First-principles data

When a perovskite (SrZrO3)_8 cell with 2 H inserted interstitially and 1 of the Sr sites left empty (lowest arrangement found, stress-free, space group Pm, pseudocubic axes a ≤ b ≤ c) is calculated with PBEsol on r2SCAN+rVV10 geometries (remark: not checked against measurements), the mean Z*aa(Sr) is 2.46 e, the mean Sr BEC along b is 2.48 e, the site-averaged BEC of Sr along c is 2.52 e, the mean Z*aa(Zr) is 5.96 e, the mean Zr BEC along b is 6.02 e and the site-averaged BEC of Zr along c is 5.47 e.
We ran PBEsol on r2SCAN+rVV10 geometries on the Ruddlesden-Popper phase Sr5Ti4O13 with 2 La-for-Sr and 2 Na-for-Sr substitutions per 2 formula units (lowest arrangement found, stress-free, space group P1, the ideal Ruddlesden-Popper cell's axes a ≤ b) (remark: not checked against measurements; its symmetry isn't settled) and found that its mean Z*aa(Sr) is 2.48 e, its mean Sr BEC along b is 2.48 e, its site-averaged BEC of Sr along c is 2.70 e, its mean Z*aa(Ti) is 6.70 e, its mean Ti BEC along b is 6.69 e and its site-averaged BEC of Ti along c is 5.49 e.
We ran PBEsol on r2SCAN+rVV10 geometries on perovskite SrZrO3 with 1 Y_Zr and 1 Ta_Zr substitutions in 8 formula units (lowest arrangement found, stress-free, space group P-1, pseudocubic axes a ≤ b ≤ c) (remark: not checked against measurements) and found that its mean Z*aa(Sr) is 2.45 e, its mean Sr BEC along b is 2.49 e, its site-averaged BEC of Sr along c is 2.55 e, its mean Z*aa(Zr) is 5.90 e, its mean Zr BEC along b is 5.88 e and its site-averaged BEC of Zr along c is 5.91 e.